Calculated properties

| Crystal | Case | Theory | Remark | Result |
|---|---|---|---|---|
| gas-phase reaction SiH3(NsBu2) + NH3 → SiH3(NH2) + HNsBu2 | - | PBE0-D3(BJ) | not checked against measurements | reaction enthalpy at 298 K -3.8 kJ/mol; reaction entropy at 298 K and 1 bar 30 J/(mol K) |
| Ru(0001) surface with a monolayer of hydrogen adsorbed at fcc hollow sites | surface Ru atom (bonded to 2 H and 9 Ru; level with the adsorbate-free surface's top heavy atom; one of 2 alike) beside reacted Mo(NMe2)4 (turned into C8H25MoN4 (with H from the slab, on Ru)), coverage 0.99 per nm² | r2SCAN on r2SCAN+rVV10 geometries | other products may be lower | Bader charge of Ru (ground state) 0.06 e; Bader charge of Ru (with the core hole, counting its charge) -0.24 e |
| TaH₂_ad on N-term. ε-TaN(101̄1) | - | rev-vdW-DF2 | - | net Bader charge on the adsorbate 0.34 e; work function change on adsorption (one adsorbate per 1.12 nm²) -0.35 eV; highest harmonic wavenumber of the adsorbate 1469 cm-1 |
| the gas-phase ion-pair formation e⁻ + SiH2(OH)2 → SiH2(OH)⁺ + OH⁻ + e⁻ | - | CCSD(T)//ωB97X-D3(BJ) | not checked against measurements | thermochemical threshold energy at 0 K 11.13 eV |